We ran SevenNet-0 (machine-learned potential) on TiTa7 intermetallic in P2/m and found that its lowest zone-centre optic mode frequency (negative when imaginary) is 36.62 1/cm.

When the magnesium cadmium zinc oxide Mg2CdZnO4 in P4/mmm (biaxially strained by -3% in the (001) plane) is calculated with SevenNet-l3i5 (machine-learned potential), the lowest zone-centre optic mode frequency (negative when imaginary) is -101.5 1/cm.

We ran CHGNet 0.3.0 (machine-learned potential) on ordered Sn0.5Si0.5O2 in Cmmm (+3.6% [100]/[001] shear strain) and found that its lowest zone-centre optic mode frequency (negative when imaginary) is 127.7 1/cm.

When the barium palladium phosphide BaPd2P2 in P4/mmm is calculated with PBEsol, the lowest zone-centre optic mode frequency (negative when imaginary) is 89.76 1/cm.

Experimentally, SiO2 (amorphous) has an electronic permittivity of 2.25. We ran PBEsol on stishovite (silica) in P42/mnm and found that its lowest zone-centre optic mode frequency (negative when imaginary) is 216.7 1/cm and its average ε_∞ is 3.466.

When a sheet of GaSe (on the lattice of GaS) is calculated with PET-OMat-S+D3(BJ) (machine-learned potential), the lowest zone-centre optic mode frequency (negative when imaginary) is 51.12 1/cm.

When Co3GeNi3Si2 in Pm is calculated with MACE-MPA-0 (machine-learned potential), the lowest zone-centre optic mode frequency (negative when imaginary) is 98.56 1/cm.

When the titanium niobium nitride Ti2NbN3 in C2/m is calculated with MACE-MPA-0 (machine-learned potential), the lowest zone-centre optic mode frequency (negative when imaginary) is 111.8 1/cm.

We ran PBEsol on Mg2AgLi intermetallic in Fm-3m (at a pressure of 8 GPa) and found that its lowest zone-centre optic mode frequency (negative when imaginary) is 189.8 1/cm.

When MgCd2Zn5Te8 in P3m1 is calculated with SevenNet-0 (machine-learned potential), the lowest zone-centre optic mode frequency (negative when imaginary) is 14.40 1/cm.

We ran PBEsol on the yttrium gallium nitride YGaN2 in R-3m and found that its lowest zone-centre optic mode frequency (negative when imaginary) is 91.58 1/cm.

When Sc5B2N7 in C2/m is calculated with MACE-MPA-0 (machine-learned potential), the lowest zone-centre optic mode frequency (negative when imaginary) is -221.6 1/cm.